First-principles data

When (Ba,W)-codoped HfO2 in the non-polar Pbcn phase, with Ba on 3.12% and W on 3.12% of cation sites (σ = 0, single SQS configuration, Hf30BaWO64) is calculated with r2SCAN+rVV10, the Q_Bader(Ba), mean is 1.56 e, the Q_Bader(Hf), mean is 2.73 e, the Q_Bader(W), mean is 3.17 e and the Q_Bader(O), mean is -1.35 e.